Relaxed structures from a DFT study of Ir(MeCp)(cod) adsorbed on Ir(111) precovered with 3.7 N per nm²

They can include metastable forms and reference structures, such as a clean host or a free molecule. Learned potentials proposed many of the starting structures, and made any amorphous part.

A slab (C14H19Ir151N6), relaxed in rev-vdW-DF2 with the first 100 atoms held:
190
Lattice="13.643 0 0 -6.8215 11.8152 0 0 0 32.5" pbc="T T F"
Ir 1.364 0.788 6
Ir 4.093 0.788 6
Ir 6.821 0.788 6
Ir 9.55 0.788 6
Ir 12.279 0.788 6
Ir 0 3.151 6
Ir 2.729 3.151 6
Ir 5.457 3.151 6
Ir 8.186 3.151 6
Ir 10.914 3.151 6
Ir -1.364 5.514 6
Ir 1.364 5.514 6
Ir 4.093 5.514 6
Ir 6.822 5.514 6
Ir 9.55 5.514 6
Ir -2.729 7.877 6
Ir 0 7.877 6
Ir 2.729 7.877 6
Ir 5.457 7.877 6
Ir 8.186 7.877 6
Ir -4.093 10.24 6
Ir -1.364 10.24 6
Ir 1.364 10.24 6
Ir 4.093 10.24 6
Ir 6.822 10.24 6
Ir 0 0 8.228
Ir 2.729 0 8.228
Ir 5.457 0 8.228
Ir 8.186 0 8.228
Ir 10.914 0 8.228
Ir -1.364 2.363 8.228
Ir 1.364 2.363 8.228
Ir 4.093 2.363 8.228
Ir 6.822 2.363 8.228
Ir 9.55 2.363 8.228
Ir -2.729 4.726 8.228
Ir 0 4.726 8.228
Ir 2.729 4.726 8.228
Ir 5.457 4.726 8.228
Ir 8.186 4.726 8.228
Ir -4.093 7.089 8.228
Ir -1.364 7.089 8.228
Ir 1.364 7.089 8.228
Ir 4.093 7.089 8.228
Ir 6.821 7.089 8.228
Ir -5.457 9.452 8.228
Ir -2.729 9.452 8.228
Ir 0 9.452 8.228
Ir 2.729 9.452 8.228
Ir 5.457 9.452 8.228
Ir 0 1.575 10.456
Ir 2.729 1.575 10.456
Ir 5.457 1.575 10.456
Ir 8.186 1.575 10.456
Ir 10.914 1.575 10.456
Ir -1.364 3.938 10.456
Ir 1.364 3.938 10.456
Ir 4.093 3.938 10.456
Ir 6.822 3.938 10.456
Ir 9.55 3.938 10.456
Ir -2.729 6.301 10.456
Ir 0 6.301 10.456
Ir 2.729 6.301 10.456
Ir 5.457 6.301 10.456
Ir 8.186 6.301 10.456
Ir -4.093 8.665 10.456
Ir -1.364 8.665 10.456
Ir 1.364 8.665 10.456
Ir 4.093 8.665 10.456
Ir 6.821 8.665 10.456
Ir -5.457 11.027 10.456
Ir -2.729 11.027 10.456
Ir 0 11.027 10.456
Ir 2.729 11.027 10.456
Ir 5.457 11.027 10.456
Ir 1.364 0.788 12.684
Ir 4.093 0.788 12.684
Ir 6.821 0.788 12.684
Ir 9.55 0.788 12.684
Ir 12.279 0.788 12.684
Ir 0 3.151 12.684
Ir 2.729 3.151 12.684
Ir 5.457 3.151 12.684
Ir 8.186 3.151 12.684
Ir 10.914 3.151 12.684
Ir -1.364 5.514 12.684
Ir 1.364 5.514 12.684
Ir 4.093 5.514 12.684
Ir 6.822 5.514 12.684
Ir 9.55 5.514 12.684
Ir -2.729 7.877 12.684
Ir 0 7.877 12.684
Ir 2.729 7.877 12.684
Ir 5.457 7.877 12.684
Ir 8.186 7.877 12.684
Ir -4.093 10.24 12.684
Ir -1.364 10.24 12.684
Ir 1.364 10.24 12.684
Ir 4.093 10.24 12.684
Ir 6.822 10.24 12.684
Ir 0.002 4.727 14.849
Ir 4.087 7.092 14.837
Ir 0 9.454 14.844
Ir 4.094 11.812 14.848
Ir -0.001 0.001 14.908
Ir 2.728 0 14.85
Ir 1.362 2.363 14.909
Ir 4.091 2.352 14.888
Ir 6.83 2.373 14.884
Ir 9.549 2.361 14.917
Ir 12.276 2.364 14.907
Ir -2.728 4.728 14.916
Ir 2.729 4.733 14.916
Ir 5.457 4.733 14.916
Ir 8.184 4.728 14.85
Ir -1.349 7.084 14.908
Ir 1.364 7.088 14.926
Ir 6.814 7.087 14.914
Ir 9.547 7.082 14.891
Ir 5.45 9.449 14.912
Ir -5.446 9.458 14.893
Ir -2.728 9.461 14.915
Ir 2.729 9.455 14.926
Ir -1.371 11.809 14.911
Ir 1.375 11.802 14.907
Ir 0.002 1.575 17.054
Ir 5.502 1.599 17.078
Ir 8.146 1.559 17.067
Ir 4.094 3.885 17.085
Ir -2.732 6.339 17.074
Ir 0 6.304 17.143
Ir 5.478 6.287 17.141
Ir 8.169 6.348 17.14
Ir -4.09 8.619 17.113
Ir -1.418 8.64 17.145
Ir 6.861 8.689 17.082
Ir -2.718 11.029 17.131
Ir 2.725 11.028 17.144
Ir 2.726 1.638 17.158
Ir 10.909 1.635 17.163
Ir -1.419 3.91 17.164
Ir 1.42 3.916 17.163
Ir 6.766 3.921 17.16
Ir 9.589 3.913 17.16
Ir 2.709 6.298 17.152
Ir 1.365 8.665 17.15
Ir 4.086 8.684 17.15
Ir -5.515 11.001 17.158
Ir 5.504 10.991 17.164
Ir -0.011 11.096 17.162
N 2.705 0.013 18.242
N 10.933 0.013 18.267
N -0.003 4.7 18.266
N 8.184 4.723 18.252
N 4.107 7.082 18.272
N -0.028 9.468 18.256
H -4.231 8.603 19.268
H -3.509 6.283 19.524
H 6.914 6.749 19.65
H -2.747 10.369 19.825
C -3.511 8.375 20.123
H 6.372 9.442 20.204
H -0.955 6.783 20.25
C -3.112 7.004 20.262
H -1.572 9.253 20.491
C -2.631 9.543 20.543
C 7.094 6.763 20.723
C -1.815 6.581 20.919
H -1.847 5.487 21.047
H 7.934 4.712 21.105
H 4.971 8.97 21.181
C 6.065 9.118 21.21
C 7.604 5.668 21.502
C 6.752 7.852 21.604
Ir 8.977 7.488 21.654
H -3.804 10.807 21.849
H 6.281 9.931 21.917
C -3.024 10.034 21.945
H -1.002 8.163 22.192
C -1.626 7.261 22.289
H -2.163 10.519 22.444
C -3.579 8.917 22.802
C 7.639 6.085 22.861
C 7.141 7.433 22.922
C -2.957 7.629 22.944
H -1.075 6.584 22.959
H 8.003 5.5 23.702
H -4.176 9.265 23.654
H 7.038 8.028 23.828
H -3.164 7.1 23.881

A slab (C14H19Ir151N6), relaxed in rev-vdW-DF2 with the first 100 atoms held:
190
Lattice="13.643 0 0 -6.8215 11.8152 0 0 0 32.5" pbc="T T F"
Ir 1.364 0.788 6
Ir 4.093 0.788 6
Ir 6.821 0.788 6
Ir 9.55 0.788 6
Ir 12.279 0.788 6
Ir 0 3.151 6
Ir 2.729 3.151 6
Ir 5.457 3.151 6
Ir 8.186 3.151 6
Ir 10.914 3.151 6
Ir -1.364 5.514 6
Ir 1.364 5.514 6
Ir 4.093 5.514 6
Ir 6.822 5.514 6
Ir 9.55 5.514 6
Ir -2.729 7.877 6
Ir 0 7.877 6
Ir 2.729 7.877 6
Ir 5.457 7.877 6
Ir 8.186 7.877 6
Ir -4.093 10.24 6
Ir -1.364 10.24 6
Ir 1.364 10.24 6
Ir 4.093 10.24 6
Ir 6.822 10.24 6
Ir 0 0 8.228
Ir 2.729 0 8.228
Ir 5.457 0 8.228
Ir 8.186 0 8.228
Ir 10.914 0 8.228
Ir -1.364 2.363 8.228
Ir 1.364 2.363 8.228
Ir 4.093 2.363 8.228
Ir 6.822 2.363 8.228
Ir 9.55 2.363 8.228
Ir -2.729 4.726 8.228
Ir 0 4.726 8.228
Ir 2.729 4.726 8.228
Ir 5.457 4.726 8.228
Ir 8.186 4.726 8.228
Ir -4.093 7.089 8.228
Ir -1.364 7.089 8.228
Ir 1.364 7.089 8.228
Ir 4.093 7.089 8.228
Ir 6.821 7.089 8.228
Ir -5.457 9.452 8.228
Ir -2.729 9.452 8.228
Ir 0 9.452 8.228
Ir 2.729 9.452 8.228
Ir 5.457 9.452 8.228
Ir 0 1.575 10.456
Ir 2.729 1.575 10.456
Ir 5.457 1.575 10.456
Ir 8.186 1.575 10.456
Ir 10.914 1.575 10.456
Ir -1.364 3.938 10.456
Ir 1.364 3.938 10.456
Ir 4.093 3.938 10.456
Ir 6.822 3.938 10.456
Ir 9.55 3.938 10.456
Ir -2.729 6.301 10.456
Ir 0 6.301 10.456
Ir 2.729 6.301 10.456
Ir 5.457 6.301 10.456
Ir 8.186 6.301 10.456
Ir -4.093 8.665 10.456
Ir -1.364 8.665 10.456
Ir 1.364 8.665 10.456
Ir 4.093 8.665 10.456
Ir 6.821 8.665 10.456
Ir -5.457 11.027 10.456
Ir -2.729 11.027 10.456
Ir 0 11.027 10.456
Ir 2.729 11.027 10.456
Ir 5.457 11.027 10.456
Ir 1.364 0.788 12.684
Ir 4.093 0.788 12.684
Ir 6.821 0.788 12.684
Ir 9.55 0.788 12.684
Ir 12.279 0.788 12.684
Ir 0 3.151 12.684
Ir 2.729 3.151 12.684
Ir 5.457 3.151 12.684
Ir 8.186 3.151 12.684
Ir 10.914 3.151 12.684
Ir -1.364 5.514 12.684
Ir 1.364 5.514 12.684
Ir 4.093 5.514 12.684
Ir 6.822 5.514 12.684
Ir 9.55 5.514 12.684
Ir -2.729 7.877 12.684
Ir 0 7.877 12.684
Ir 2.729 7.877 12.684
Ir 5.457 7.877 12.684
Ir 8.186 7.877 12.684
Ir -4.093 10.24 12.684
Ir -1.364 10.24 12.684
Ir 1.364 10.24 12.684
Ir 4.093 10.24 12.684
Ir 6.822 10.24 12.684
Ir 2.729 0.001 14.846
Ir 0.004 4.727 14.847
Ir 4.088 7.087 14.835
Ir -0.001 9.452 14.846
Ir 4.093 11.812 14.849
Ir 13.641 0 14.907
Ir 1.361 2.362 14.901
Ir 4.091 2.363 14.909
Ir 6.827 2.373 14.88
Ir 9.548 2.361 14.916
Ir 12.276 2.364 14.906
Ir -2.728 4.728 14.916
Ir 2.737 4.727 14.93
Ir 5.452 4.728 14.929
Ir 8.183 4.729 14.851
Ir -1.347 7.085 14.907
Ir 1.362 7.089 14.924
Ir 6.817 7.085 14.915
Ir 9.545 7.077 14.883
Ir 5.451 9.447 14.915
Ir -5.448 9.46 14.888
Ir -2.726 9.463 14.914
Ir 2.729 9.453 14.928
Ir -1.372 11.811 14.913
Ir 1.374 11.803 14.906
Ir -0.001 1.571 17.054
Ir 2.714 1.619 17.134
Ir 5.513 1.586 17.073
Ir 8.151 1.557 17.066
Ir 1.401 3.909 17.143
Ir 6.786 3.923 17.141
Ir -2.735 6.343 17.066
Ir -0.001 6.303 17.144
Ir 2.705 6.308 17.138
Ir 5.486 6.3 17.13
Ir -4.091 8.612 17.077
Ir 6.867 8.689 17.085
Ir -2.721 11.023 17.142
Ir 2.725 11.026 17.142
Ir 10.909 1.635 17.163
Ir -1.426 3.91 17.163
Ir 4.095 3.886 17.202
Ir 9.589 3.915 17.161
Ir 8.174 6.356 17.162
Ir -1.43 8.64 17.163
Ir 1.359 8.667 17.15
Ir 4.084 8.68 17.153
Ir -5.513 10.995 17.16
Ir 5.506 10.987 17.164
Ir -0.011 11.091 17.162
N 2.71 0.006 18.251
N 10.934 0.012 18.265
N -0.013 4.701 18.267
N 8.182 4.728 18.258
N 4.108 7.073 18.273
N -0.032 9.467 18.264
C 4.168 3.926 19.462
H 4.798 4.83 19.517
H 5.724 2.3 19.868
H 2.124 4.829 19.928
C 4.705 2.657 20.013
C 2.805 3.986 20.037
H 0.584 1.818 20.091
C 3.631 1.908 20.564
C 2.445 2.716 20.566
H 3.685 0.877 20.91
C 1.079 2.282 20.965
H 0.457 3.135 21.272
H 1.106 1.536 21.771
Ir 4.093 3.751 21.826
H 6.749 3.901 22.203
H 2.894 6.131 22.268
H 5.129 6.929 22.55
C 5.915 4.03 22.903
C 3.574 5.521 22.876
H 5.687 1.884 22.973
C 5.28 2.83 23.351
H 1.929 4.215 23.371
C 4.803 6.264 23.365
C 2.995 4.397 23.551
H 6.919 5.817 23.552
C 5.959 5.311 23.73
H 4.547 6.922 24.217
H 3.972 1.747 24.626
C 4.521 2.7 24.654
H 5.941 5.062 24.802
C 3.525 3.856 24.872
H 3.993 4.671 25.444
H 5.226 2.626 25.504
H 2.681 3.501 25.482

A slab (C14H19Ir151N6), relaxed in rev-vdW-DF2 with the first 100 atoms held:
190
Lattice="13.643 0 0 -6.8215 11.8152 0 0 0 32.5" pbc="T T F"
Ir 1.364 0.788 6
Ir 4.093 0.788 6
Ir 6.821 0.788 6
Ir 9.55 0.788 6
Ir 12.279 0.788 6
Ir 0 3.151 6
Ir 2.729 3.151 6
Ir 5.457 3.151 6
Ir 8.186 3.151 6
Ir 10.914 3.151 6
Ir -1.364 5.514 6
Ir 1.364 5.514 6
Ir 4.093 5.514 6
Ir 6.822 5.514 6
Ir 9.55 5.514 6
Ir -2.729 7.877 6
Ir 0 7.877 6
Ir 2.729 7.877 6
Ir 5.457 7.877 6
Ir 8.186 7.877 6
Ir -4.093 10.24 6
Ir -1.364 10.24 6
Ir 1.364 10.24 6
Ir 4.093 10.24 6
Ir 6.822 10.24 6
Ir 0 0 8.228
Ir 2.729 0 8.228
Ir 5.457 0 8.228
Ir 8.186 0 8.228
Ir 10.914 0 8.228
Ir -1.364 2.363 8.228
Ir 1.364 2.363 8.228
Ir 4.093 2.363 8.228
Ir 6.822 2.363 8.228
Ir 9.55 2.363 8.228
Ir -2.729 4.726 8.228
Ir 0 4.726 8.228
Ir 2.729 4.726 8.228
Ir 5.457 4.726 8.228
Ir 8.186 4.726 8.228
Ir -4.093 7.089 8.228
Ir -1.364 7.089 8.228
Ir 1.364 7.089 8.228
Ir 4.093 7.089 8.228
Ir 6.821 7.089 8.228
Ir -5.457 9.452 8.228
Ir -2.729 9.452 8.228
Ir 0 9.452 8.228
Ir 2.729 9.452 8.228
Ir 5.457 9.452 8.228
Ir 0 1.575 10.456
Ir 2.729 1.575 10.456
Ir 5.457 1.575 10.456
Ir 8.186 1.575 10.456
Ir 10.914 1.575 10.456
Ir -1.364 3.938 10.456
Ir 1.364 3.938 10.456
Ir 4.093 3.938 10.456
Ir 6.822 3.938 10.456
Ir 9.55 3.938 10.456
Ir -2.729 6.301 10.456
Ir 0 6.301 10.456
Ir 2.729 6.301 10.456
Ir 5.457 6.301 10.456
Ir 8.186 6.301 10.456
Ir -4.093 8.665 10.456
Ir -1.364 8.665 10.456
Ir 1.364 8.665 10.456
Ir 4.093 8.665 10.456
Ir 6.821 8.665 10.456
Ir -5.457 11.027 10.456
Ir -2.729 11.027 10.456
Ir 0 11.027 10.456
Ir 2.729 11.027 10.456
Ir 5.457 11.027 10.456
Ir 1.364 0.788 12.684
Ir 4.093 0.788 12.684
Ir 6.821 0.788 12.684
Ir 9.55 0.788 12.684
Ir 12.279 0.788 12.684
Ir 0 3.151 12.684
Ir 2.729 3.151 12.684
Ir 5.457 3.151 12.684
Ir 8.186 3.151 12.684
Ir 10.914 3.151 12.684
Ir -1.364 5.514 12.684
Ir 1.364 5.514 12.684
Ir 4.093 5.514 12.684
Ir 6.822 5.514 12.684
Ir 9.55 5.514 12.684
Ir -2.729 7.877 12.684
Ir 0 7.877 12.684
Ir 2.729 7.877 12.684
Ir 5.457 7.877 12.684
Ir 8.186 7.877 12.684
Ir -4.093 10.24 12.684
Ir -1.364 10.24 12.684
Ir 1.364 10.24 12.684
Ir 4.093 10.24 12.684
Ir 6.822 10.24 12.684
Ir 1.363 2.365 14.843
Ir 6.823 2.364 14.848
Ir -2.729 4.731 14.838
Ir 1.362 7.088 14.844
Ir 6.824 7.087 14.846
Ir -2.729 9.449 14.845
Ir 0.004 0.007 14.894
Ir 2.729 -0.001 14.916
Ir 8.18 0.011 14.888
Ir 10.917 -0.001 14.883
Ir -1.367 2.369 14.914
Ir 4.093 2.368 14.92
Ir 9.55 2.371 14.917
Ir 0.003 4.727 14.925
Ir 2.719 4.724 14.902
Ir 5.47 4.726 14.903
Ir 8.185 4.725 14.928
Ir -4.093 7.089 14.93
Ir -1.362 7.087 14.929
Ir 4.093 7.096 14.915
Ir -5.447 9.443 14.907
Ir -0.01 9.445 14.904
Ir 2.724 9.441 14.891
Ir 5.464 9.446 14.901
Ir -1.361 11.814 14.914
Ir 10.911 1.53 17.082
Ir -0.051 1.558 17.134
Ir 1.358 3.942 17.144
Ir 6.824 3.935 17.146
Ir 4.092 3.986 17.072
Ir 0.001 6.306 17.145
Ir 8.183 6.3 17.149
Ir -4.106 8.661 17.148
Ir 4.088 8.707 17.059
Ir -5.495 11.011 17.068
Ir 0.043 11.01 17.065
Ir 2.712 11.027 17.074
Ir 5.464 11.025 17.112
Ir 2.777 1.546 17.164
Ir 5.412 1.546 17.165
Ir 8.245 1.539 17.168
Ir -1.345 3.926 17.151
Ir 9.527 3.929 17.154
Ir -2.732 6.316 17.153
Ir 2.78 6.271 17.162
Ir 5.407 6.273 17.159
Ir -1.353 8.664 17.15
Ir 1.359 8.732 17.157
Ir 6.816 8.729 17.157
Ir -2.73 11.094 17.166
N 1.364 2.334 18.261
N 6.827 2.333 18.269
N 10.917 4.713 18.28
N 1.402 7.114 18.261
N 6.791 7.114 18.263
N -2.73 9.478 18.274
H 5.34 10.901 19.206
H 10.859 1.137 19.496
H -5.963 10.925 19.572
H 4.01 8.402 19.692
H 2.202 10.604 19.745
C 5.688 11.63 20.014
H -0.773 2.823 20.086
H 0.811 0.736 20.239
C 11.706 0.993 20.202
C -6.47 11.557 20.334
H 2.79 7.464 20.562
C 3.625 8.17 20.704
C 12.234 2.276 20.808
C 2.482 10.53 20.797
H 11.369 2.928 21.011
H 4.424 7.663 21.262
C 3.165 9.406 21.399
H 7.472 9.855 21.638
Ir 4.366 11.327 21.627
H 8.394 0.579 21.691
C -6.252 10.951 21.728
C 2.126 11.469 21.831
H 0.43 1.894 21.928
C -0.65 1.996 22.119
H -5.296 11.302 22.161
C 6.233 11.255 22.659
C 12.473 0.744 22.825
H -0.757 2.858 22.794
C 3.285 9.707 22.791
C 2.645 10.966 23.06
H 3.782 9.079 23.528
H 6.173 10.583 23.523
H 12 0.934 23.794
H 2.572 11.448 24.031

A slab (C14H19Ir151N6), relaxed in rev-vdW-DF2 with the first 100 atoms held:
190
Lattice="13.643 0 0 -6.8215 11.8152 0 0 0 32.5" pbc="T T F"
Ir 1.364 0.788 6
Ir 4.093 0.788 6
Ir 6.821 0.788 6
Ir 9.55 0.788 6
Ir 12.279 0.788 6
Ir 0 3.151 6
Ir 2.729 3.151 6
Ir 5.457 3.151 6
Ir 8.186 3.151 6
Ir 10.914 3.151 6
Ir -1.364 5.514 6
Ir 1.364 5.514 6
Ir 4.093 5.514 6
Ir 6.822 5.514 6
Ir 9.55 5.514 6
Ir -2.729 7.877 6
Ir 0 7.877 6
Ir 2.729 7.877 6
Ir 5.457 7.877 6
Ir 8.186 7.877 6
Ir -4.093 10.24 6
Ir -1.364 10.24 6
Ir 1.364 10.24 6
Ir 4.093 10.24 6
Ir 6.822 10.24 6
Ir 0 0 8.228
Ir 2.729 0 8.228
Ir 5.457 0 8.228
Ir 8.186 0 8.228
Ir 10.914 0 8.228
Ir -1.364 2.363 8.228
Ir 1.364 2.363 8.228
Ir 4.093 2.363 8.228
Ir 6.822 2.363 8.228
Ir 9.55 2.363 8.228
Ir -2.729 4.726 8.228
Ir 0 4.726 8.228
Ir 2.729 4.726 8.228
Ir 5.457 4.726 8.228
Ir 8.186 4.726 8.228
Ir -4.093 7.089 8.228
Ir -1.364 7.089 8.228
Ir 1.364 7.089 8.228
Ir 4.093 7.089 8.228
Ir 6.821 7.089 8.228
Ir -5.457 9.452 8.228
Ir -2.729 9.452 8.228
Ir 0 9.452 8.228
Ir 2.729 9.452 8.228
Ir 5.457 9.452 8.228
Ir 0 1.575 10.456
Ir 2.729 1.575 10.456
Ir 5.457 1.575 10.456
Ir 8.186 1.575 10.456
Ir 10.914 1.575 10.456
Ir -1.364 3.938 10.456
Ir 1.364 3.938 10.456
Ir 4.093 3.938 10.456
Ir 6.822 3.938 10.456
Ir 9.55 3.938 10.456
Ir -2.729 6.301 10.456
Ir 0 6.301 10.456
Ir 2.729 6.301 10.456
Ir 5.457 6.301 10.456
Ir 8.186 6.301 10.456
Ir -4.093 8.665 10.456
Ir -1.364 8.665 10.456
Ir 1.364 8.665 10.456
Ir 4.093 8.665 10.456
Ir 6.821 8.665 10.456
Ir -5.457 11.027 10.456
Ir -2.729 11.027 10.456
Ir 0 11.027 10.456
Ir 2.729 11.027 10.456
Ir 5.457 11.027 10.456
Ir 1.364 0.788 12.684
Ir 4.093 0.788 12.684
Ir 6.821 0.788 12.684
Ir 9.55 0.788 12.684
Ir 12.279 0.788 12.684
Ir 0 3.151 12.684
Ir 2.729 3.151 12.684
Ir 5.457 3.151 12.684
Ir 8.186 3.151 12.684
Ir 10.914 3.151 12.684
Ir -1.364 5.514 12.684
Ir 1.364 5.514 12.684
Ir 4.093 5.514 12.684
Ir 6.822 5.514 12.684
Ir 9.55 5.514 12.684
Ir -2.729 7.877 12.684
Ir 0 7.877 12.684
Ir 2.729 7.877 12.684
Ir 5.457 7.877 12.684
Ir 8.186 7.877 12.684
Ir -4.093 10.24 12.684
Ir -1.364 10.24 12.684
Ir 1.364 10.24 12.684
Ir 4.093 10.24 12.684
Ir 6.822 10.24 12.684
Ir 5.456 -0.001 14.846
Ir 10.915 -0.001 14.844
Ir 1.364 2.36 14.844
Ir -1.368 7.09 14.847
Ir 4.095 7.09 14.845
Ir -5.456 9.454 14.836
Ir 8.188 0.011 14.917
Ir -1.358 2.354 14.901
Ir 4.086 2.354 14.905
Ir 6.82 2.354 14.891
Ir 9.554 2.371 14.915
Ir -0.004 4.725 14.916
Ir 2.731 4.724 14.912
Ir 5.453 4.736 14.885
Ir 8.196 4.719 14.891
Ir 10.907 4.73 14.903
Ir -4.094 7.092 14.914
Ir 1.363 7.094 14.92
Ir 6.823 7.095 14.911
Ir 5.457 9.449 14.926
Ir -2.725 9.453 14.927
Ir -0.009 9.451 14.904
Ir 2.741 9.454 14.903
Ir -6.82 11.813 14.928
Ir -4.09 11.813 14.929
Ir -0.01 1.565 17.142
Ir 8.177 1.612 17.056
Ir 10.912 1.622 17.135
Ir -1.394 3.924 17.057
Ir 4.138 3.922 17.064
Ir 6.81 3.942 17.068
Ir -2.787 6.289 17.147
Ir 5.51 6.268 17.145
Ir 8.186 6.257 17.07
Ir -1.368 8.67 17.146
Ir 1.364 8.712 17.072
Ir 4.097 8.661 17.144
Ir -2.724 11.034 17.147
Ir 5.465 11.017 17.148
Ir 2.74 1.576 17.151
Ir 5.452 1.646 17.162
Ir 1.367 4.005 17.165
Ir 0.049 6.275 17.166
Ir 2.684 6.273 17.165
Ir -4.073 8.653 17.155
Ir 6.806 8.654 17.151
Ir -5.458 11.037 17.156
Ir 0.055 11 17.171
Ir 2.682 10.998 17.162
Ir 9.562 3.927 17.267
N 5.496 0.027 18.268
N 10.895 0.019 18.263
N 1.36 2.388 18.276
N -1.366 7.058 18.267
N 4.102 7.058 18.269
N 8.191 9.436 18.295
H -1.706 4.075 19.089
C 9.785 3.798 19.437
H 7.942 2.634 19.519
H 9.391 4.946 19.533
H 6.985 6.886 19.593
C 11.243 3.768 19.922
H 5.746 4.522 19.927
H 11.535 2.731 20.135
C 8.832 2.889 20.116
H 9.883 1.011 20.382
C 6.944 6.325 20.528
H -1.942 5.744 20.637
C 6.3 5.055 20.698
C 9.303 1.736 20.983
C -2.105 4.74 21.065
H 8.666 8.43 21.056
Ir 8.488 4.7 21.154
H 8.399 1.201 21.316
H -1.159 4.459 21.565
C 7.554 6.728 21.747
C 8.265 8.019 21.993
H 11.176 2.149 22.052
C 6.496 4.642 22.054
C 10.414 4.822 22.071
C 10.089 2.227 22.211
H 7.567 8.762 22.411
H 6.096 3.749 22.526
C 9.726 3.667 22.568
H -3.176 5.698 22.73
C 7.313 5.66 22.688
H -4.553 7.898 22.709
H 9.866 1.583 23.074
H 9.265 3.78 23.555
H 7.636 5.654 23.729
